Simulation summary

Calculations on RaHCl (P4/nmm, no. 129) with r2SCAN+rVV10 yield an effective mass of holes in the a–b plane of 6.3 m_0 and a hole mass parallel to the c-axis of 0.80 m_0. With r2SCAN+rVV10, we obtain for Y<sub>3</sub>InTe<sub>6</sub> (Cmc2<sub>1</sub>, no. 36) a hole effective mass along the a axis of 0.19 m_0, a hole mass parallel to the c-axis of 0.87 m_0 and a b-axis hole effective mass of 17 m_0. With DFT-r2SCAN, we obtain for CuIn<sub>5</sub>S<sub>8</sub> (C2, no. 5) a hole effective mass along the a axis of 0.68 m_0, a b-axis hole effective mass of 2.7 m_0 and a hole mass parallel to the c-axis of 6.0 m_0. Calculations on CdZnSe<sub>2</sub> (P3m1, no. 156) with r2SCAN+rVV10 yield an effective mass of holes in the a–b plane of 0.82 m_0 and a hole mass parallel to the c-axis of 1.7 m_0. Calculations on 51R-SiC (R3m, no. 160) with DFT-r2SCAN yield an effective mass of holes in the a–b plane of 1.2 m_0 and a hole mass parallel to the c-axis of 2.9 m_0. As measured, SiC (4H, P63mc) has a hole mass of 0.66 m_e (in the basal plane, uppermost valence band, optically detected cyclotron resonance). As measured, SiC (6H, P63mc) has a hole mass of 1.85 m_e (along c, 298 K). Calculations on hexagonal GeSb<sub>2</sub>Te<sub>4</sub> with r2SCAN+rVV10 yield an effective mass of holes in the a–b plane of 0.072 m_0 and a hole mass parallel to the c-axis of 0.64 m_0. Calculations on AcTcO<sub>4</sub>F<sub>2</sub> (P1, no. 1) with DFT-r2SCAN yield a hole effective mass along a direction 8° from [1−10] of 3.6 m_0, a hole mass 10° off the ab-plane normal of 11 m_0 and a hole effective mass along a direction 7° from [110] of 30 m_0. With r2SCAN+U, we obtain for CaFeGe2O6 (C2/c) a hole mass parallel to the c-axis of 8.9 m_0. Calculations on Y2(SO4)3 (Pbcn) with DFT-r2SCAN yield a b-axis hole effective mass of 8.3 m_0, a hole mass parallel to the c-axis of 11 m_0 and a hole effective mass along the a axis of 20 m_0. Calculations on VO<sub>2</sub> (P-1, no. 2) with r2SCAN+U yield a m<sub>h</sub>* (22° from a*) of 3.6 m_0, a hole effective mass along a direction 3° from [01−1] of 7.6 m_0 and a hole effective mass along a direction 12° from [111] of 20 m_0. With DFT-r2SCAN, we obtain for Ti2PdPtGe2 (Pm) a hole effective mass at 10 degrees from the crystallographic a direction of 1.2 m_0, a b-axis hole effective mass of 1.2 m_0 and a hole mass 10° off the ab-plane normal of 1.2 m_0. With r2SCAN+rVV10, we obtain for RbY<sub>2</sub>InSe<sub>4</sub> (P-6m2, no. 187) an effective mass of holes in the a–b plane of 1.6 m_0 and a hole mass parallel to the c-axis of 0.35 m_0. Calculations on Rb3VTe3Se (R3m) with r2SCAN+rVV10 yield an effective mass of holes in the a–b plane of 0.68 m_0 and a hole mass parallel to the c-axis of 2.2 m_0. With r2SCAN+rVV10, we obtain for KLu5Se8 (C2/m) a b-axis hole effective mass of 0.40 m_0, a m<sub>h</sub>* (8° from a*) of 0.86 m_0 and a hole mass 8° off the c-axis of 1.7 m_0. With r2SCAN+rVV10, we obtain for HgAl<sub>2</sub>Te<sub>3</sub>S (P1, no. 1) a hole effective mass along a direction 21° from [011] of 0.47 m_0, a hole effective mass at 15 degrees from the crystallographic a direction of 1.3 m_0 and a hole effective mass along a direction 11° from [1−11] of 3.6 m_0. With r2SCAN+rVV10, we obtain for TlGaCl4 (Pnma) a hole effective mass along the a axis of 1.5 m_0, a hole mass parallel to the c-axis of 4.8 m_0 and a b-axis hole effective mass of 7.4 m_0. With DFT-r2SCAN, we obtain for AlAsO4 (I-4) an effective mass of holes in the a–b plane of 14 m_0 and a hole mass parallel to the c-axis of 20 m_0. Calculations on FrTaN2 (I-42d) with DFT-r2SCAN yield an effective mass of holes in the a–b plane of 0.59 m_0 and a hole mass parallel to the c-axis of 0.60 m_0. With r2SCAN+rVV10, we obtain for W2MoTe4Se2 (P-6m2) an effective mass of holes in the a–b plane of 0.52 m_0 and a hole mass parallel to the c-axis of 15 m_0. Calculations on Pd2PuO6 (P-31m) with DFT-r2SCAN yield an effective mass of holes in the a–b plane of 5.8 m_0. Calculations on K<sub>2</sub>RhH<sub>2</sub>F<sub>8</sub> (P2<sub>1</sub>/c, no. 14) with DFT-r2SCAN yield a hole mass 2° off the c-axis of 26 m_0 and a b-axis hole effective mass of 29 m_0. Calculations on YAu<sub>2</sub>(SO<sub>4</sub>)<sub>4</sub> (C2/m, no. 12) with DFT-r2SCAN yield a b-axis hole effective mass of 3.3 m_0, a hole effective mass along a direction 13° from [101] of 3.9 m_0 and a hole effective mass along a direction 11° from [10−1] of 42 m_0. Calculations on NiCr<sub>5</sub>O<sub>9</sub> (P-3, no. 147) with r2SCAN+U yield an effective mass of holes in the a–b plane of 13 m_0. Calculations on CdInO(AsO<sub>4</sub>) (C2/c, no. 15) with DFT-r2SCAN yield a hole mass parallel to the c-axis of 3.7 m_0 and an effective mass of holes normal to the (100) plane of 21 m_0.